Computed values

r2SCAN+rVV10 predicts that ZrTiAs [No. 139] has an energy of formation of -1.13 eV per atom.
DFT-r2SCAN predicts that Mn2RhSn3 [No. 65] has an energy of formation of -0.24 eV per atom.
DFT-r2SCAN gives Cu2CdGeTe3S [Cm] an energy of formation of -0.28 eV per atom.
DFT-r2SCAN predicts that CaThRh4 [No. 216] has an energy of formation of -0.68 eV per atom.
DFT-r2SCAN predicts that Gd2Zn [No. 139] has an energy of formation of -0.24 eV per atom.
DFT-r2SCAN predicts that Sc4V23CuGe24 [No. 5] has an energy of formation of -0.44 eV per atom.
DFT-r2SCAN predicts that CeIrSi2 [No. 63] has an energy of formation of -1.00 eV per atom.
DFT-r2SCAN predicts that Pt2ZrAl [No. 194] (NM calculation) has an energy of formation of -1.24 eV per atom.
DFT-r2SCAN gives Gd3YMo6O24 [P1] an energy of formation of -2.71 eV per atom.
r2SCAN+rVV10 predicts that LiBiO2 [No. 72] has an energy of formation of -1.64 eV per atom.
r2SCAN+rVV10 predicts that rhombohedral GeTe has an energy of formation of -0.04 eV per atom. Experimentally, it has a formation enthalpy of -33.4 kJ/mol (298 K).
r2SCAN+rVV10 gives Nd2PdSb4 [No. 115] an energy of formation of -0.95 eV per atom.
DFT-r2SCAN gives Zn2InPN4 [No. 31] an energy of formation of -0.46 eV per atom.
r2SCAN+rVV10 predicts that GdBiSe3 [No. 62] has an energy of formation of -1.25 eV per atom.
DFT-r2SCAN gives D019 Ti3In [P63/mmc] an energy of formation of -0.18 eV per atom.
DFT-r2SCAN predicts that KAg2PS4 [No. 121] has an energy of formation of -0.60 eV per atom.
DFT-HSE06 predicts that Cs2Te4O9 [No. 122] has an energy of formation of -1.20 eV per atom.
r2SCAN+rVV10 predicts that HfSeI [No. 131] has an energy of formation of -1.25 eV per atom.
r2SCAN+rVV10 predicts that SrSbO2Cl [No. 63] has an energy of formation of -2.39 eV per atom.
DFT-r2SCAN gives Y3Sb2S [No. 164] an energy of formation of -1.65 eV per atom.
DFT-r2SCAN gives α-LiGaO2 an energy of formation of -2.17 eV per atom.
DFT-r2SCAN predicts that Na2PdSe2 [Cmc21] has an energy of formation of -0.95 eV per atom.
DFT-r2SCAN predicts that LaBr2F [Pnma] has an energy of formation of -2.99 eV per atom.
r2SCANh gives pyrochlore In2Ge2O7 an energy of formation of -1.85 eV per atom.